First-principles data

formula & case & functional & result \\
\hline
gas-phase ligand exchange Sc(Me-amd)Cp2 + AlCl3 → Sc(Me-amd)CpCl + AlCpCl2 & Me-amd: N,N'-dimethylacetamidinate & ωB97X-D3(BJ) & Sc-Cl distance (new bond in the first product) 2.34 Å; Sc-Cl Mayer bond order (new bond in the first product) 0.99; Hirshfeld charge on the Sc in the first product 0.47 e; Al-C distance (new bond in the second product) 2.19 Å; Al-C Mayer bond order (new bond in the second product) 2.18; Hirshfeld charge on the Al in the second product 0.46 e \\
transition state of the gas-phase abstraction ScCp2Cl + SiCl3 → ScCp2 + SiCl4 & doublet pathway & ωB97X-D3(BJ) & Sc-Cl distance (breaking bond) 3.06 Å; Sc-Cl Mayer bond order (breaking bond) 0.24; Si-Cl distance (forming bond) 2.16 Å; Si-Cl Mayer bond order (forming bond) 0.93 \\